Simulation summary

intermetallic W₃Cr (Fm-3m) by revTPSS -> ΔEf 0.06 eV/atom
NbPdGe (P63mc) by MS2 -> ΔEf -0.47 eV/atom
titanium molybdenum carbide (Ti₃MoC₄) (R-3m) by GGA-PBEsol -> ΔEf -0.73 eV/atom
magnesium germanide (MgGe₅) (P-62m) by GGA-PBEsol -> ΔEf 0.14 eV/atom